Mo in Im3̄m, free-standing [110] NW (diameter 1.71 nm), periodic cell containing 65 atoms by r2SCAN (remark: not checked against measurements) -> excess energy with respect to bulk at 0 K 0.752 eV atom⁻¹, excess energy normalized by the nominal surface area at 0 K 3.28 J/m2